Computed values

## trigonal Hf3Zr2WN6 [#156]
r²SCAN results
bulk elastic modulus: 279 GPa

## SrAuGe3 [I4mm]
r²SCAN results
bulk elastic modulus: 74 GPa